Si dangling bond (backed by three N) with P in place of the Si near the interface of SiO2 on Si3N4 (model 2), 2.3 Å into the amorphous Si3N4 from interface 1 by TASK (remark: one site in one model; a metastable level in HSE06; its depth differs with its charge; the same calculation in HSE06 missed its lab check) -> (0/-1) charge transition level above the VBM of amorphous Si$_3$N$_4$ 2.74 eV